Q: What does r2SCAN give for monoclinic Cs3AlH4I2 [C2]?
A: The E_form is -0.86 eV atom⁻¹.

Q: What does r2SCAN give for orthorhombic ScPtSi [Pnma]?
A: The E_form is -1.27 eV atom⁻¹.

Q: What does PBE give for Sr2BrClF2 [Pmma]?
A: The E_form is -3.16 eV atom⁻¹.

Task: estimate the r2SCAN result for orthorhombic Ca3InSb3 [Pnma].
Answer: E_form -1.01 eV atom⁻¹

Q: What does r2SCAN give for Cs2LiAlF6 [R-3m]?
A: The E_form is -3.44 eV atom⁻¹.

Q: What does r2SCAN+U give for tetragonal MnZrV2O8 [I-4]?
A: The E_form is -2.69 eV atom⁻¹.

Task: estimate the r2SCAN+rVV10 result for monoclinic Li4H2B4O9 [C2].
Answer: E_form -2.35 eV atom⁻¹

Q: What does r2SCAN give for tetragonal MnCoB [P4/mbm]?
A: The E_form is -0.26 eV atom⁻¹.

Task: estimate the optB86b-vdW result for SnF4 [I4/mmm].
Answer: E_form -2.47 eV atom⁻¹
Measurements on it find a formation enthalpy of -1188 kJ/mol (298.15 K).

Task: estimate the r2SCAN result for monoclinic Ta4V2N3 [C2/m].
Answer: E_form -1.02 eV atom⁻¹

Q: What does r2SCAN+U give for KLi3U4O12 [Im-3]?
A: The E_form is -3.14 eV atom⁻¹.

Task: estimate the PBE result for trigonal Y2PtI2 [P-3m1].
Answer: E_form -1.28 eV atom⁻¹